DFT results

hexagonal WFe₂(112̄1) slab [P6₃/mmc]; r²SCAN; specific surface energy: 2.98 J/m2
rhombohedral RbSnCl₃ [R3c]; G0W0 with the Bethe-Salpeter equation (from r2SCAN); calculated optical band gap (G0W0-BSE): 4.46 eV; lowest direct exciton energy (G0W0+BSE): 4.46 eV; calculated exciton binding energy E_b accounted for in the optical band gap: 0.73 eV
matlockite-type SrClF [P4/nmm]; r²SCAN; incompressibility: 54 GPa; vs experiment: bulk modulus = 61 GPa
NaGaH3 [P21/c]; r²SCAN; incompressibility: 10 GPa